{"formula": "hexagonal GaN", "case": "native Ga interstitial, in its lowest form at each charge", "xc": "r2SCAN", "remark": "not checked against measurements", "lowest principal value of the elastic dipole (positive if it expands the crystal) (charge +3, Fermi level at the valence band top) [eV]": 13.4, "middle principal value of the elastic dipole (positive if it expands the crystal) (charge +3, Fermi level at the valence band top) [eV]": 22.9, "highest principal value of the elastic dipole (positive if it expands the crystal) (charge +3, Fermi level at the valence band top) [eV]": 22.9}
{"formula": "benzene adsorbed on 4H-SiC(0001), with one OH on each top Si atom", "case": "coverage 1.02 per nm², intact", "xc": "r²SCAN+rVV10", "remark": "not checked against measurements; an idealized termination", "adsorption energy (negative if bound) [eV]": -0.45}
{"formula": "amorphous phase of In-Ga-Zn-O with 1:1:2 cation stoichiometry", "case": "H atom (of a hydroxyl; nearest O at 0.995 and 1.64 Å; its O has Zn at 2.06 Å (which has 5 O), Zn at 2.12 Å (5 O), In at 2.20 Å (5 O)) at interstitial H (charge -1; as a hydroxyl; nearest metals In at 2.5 Å, In at 2.6 Å, Zn at 2.6 Å, Zn at 2.8 Å and In at 2.9 Å)", "xc": "HSE06 on r²SCAN geometries", "remark": "such values missed their lab check, which had only other elements; a learned potential made the glass; metals trap two of the electrons, and in HSE06 such forms are almost never as stable as charge +1", "quadrupole coupling C_Q of ²H [MHz]": 0.200, "field-gradient asymmetry η": 0.06}
{"formula": "an isolated pair of neutral Cl and La atoms", "case": "lowest electronic state found, spin-unrestricted", "xc": "scalar-relativistic ωB97M-V", "remark": "unlike r2SCAN's", "net number of unpaired spins (1 Å apart)": 0.00, "net number of unpaired spins (1.3 Å apart)": 2, "net number of unpaired spins (1.5 Å apart)": 0.00, "net number of unpaired spins (1.6 Å apart)": 0.00, "net number of unpaired spins (2 Å apart)": 0.00, "net number of unpaired spins (2.2 Å apart)": 0.00}
{"formula": "GaN (P63mc) with Mg on 2.78% of the Ga sites (1.2×10²¹ cm⁻³)", "case": "periodic array of neutral dopants, at the undoped r2SCAN lattice, no spin-orbit coupling", "xc": "r2SCAN", "remark": "not checked against measurements", "Fermi level below the valence band edge [eV]": 0.135, "Fermi level below the conduction band edge [eV]": 2.496}
{"formula": "cubic SrTiO₃", "sg": "Pm3̄m, cubic", "case": "Mg-on-Sr substitution", "xc": "r²SCAN with HSE06 band edges", "remark": "the carriers may be the host's own; a charge may not be stable", "highest stable charge [e]": 2}
{"formula": "H₂ adsorbate on the silicon-terminated (111) face of TiSi₂ in the C54 structure", "xc": "r²SCAN+rVV10//rev-vdW-DF2", "remark": "the same calculation in rev-vdW-DF2 missed its lab check", "adsorption energy (negative if bound) [eV]": -0.05}
{"formula": "C", "sg": "Fd3̄m, cubic", "case": "Ti at an interstitial site, neutral", "xc": "HSE06", "remark": "from a small supercell, whose images affect the defect strongly", "distance from Ti to C (the 8th to 10th nearest C) [Å]": 2.04, "stretching force constant between Ti and C (the 8th to 10th nearest C) [eV/Å²]": 16.2}
{"formula": "(In, Ta) co-doped anatase TiO₂ (1 In_Ti + 1 Ta_Ti in 8 f.u.)", "case": "lowest arrangement found, stress-free, space group P-42m, the ideal anatase cell's axes a ≤ b, single domain at 0 K and fixed strain", "xc": "LDA", "remark": "the same calculation in r2SCAN+rVV10 missed its lab check; functionals disagree over twofold along one direction; functionals disagree on whether it's polar; its symmetry isn't settled", "lowest principal static permittivity": 20.2, "middle principal static permittivity": 86.1, "highest principal static permittivity": 86.1}
{"formula": "Al₂Lu intermetallic", "sg": "Fd3̄m, cubic", "case": "0.2 at.% excess Al", "xc": "r²SCAN + dilute-defect thermodynamics", "remark": "this method missed its lab check on diffusion in compounds; a lower path may exist", "effective activation energy at 300 °C of diffusion by the Lu interstitial, formation plus migration [eV]": 7.57}
{"formula": "amorphous Al₂O₃ with 7.2 OH/nm²", "case": "full inhibitor layer of hexamethyldisilazane (bound by SiMe3(NHSiMe3) + H* → SiC3H9* + SiC3H11N), 1.11 nm² cell, 2.7 molecules per nm²", "xc": "HSE06-D3(BJ)//r²SCAN+rVV10", "remark": "r2SCAN+rVV10 missed its lab check on layers' densities and losses; one patch of a glass that a learned potential made; the slab has a lower form; this layer may not form", "mean reaction energy per molecule [eV]": -0.94, "reaction energy of putting back the most weakly held molecule [eV]": -0.83}
{"formula": "reaction Ru(dmbd)(CO)2* → Ru(CO)2* + dmbd* on Ru(10-15)", "case": "dmbd: 2,3-dimethylbutadiene", "xc": "optB88-vdW//rev-vdW-DF2", "remark": "this method puts whole depositions too far uphill; a bond is so stretched that an adsorbate may be little more than its pieces", "reaction energy (each species adsorbed separately) [eV]": -0.15}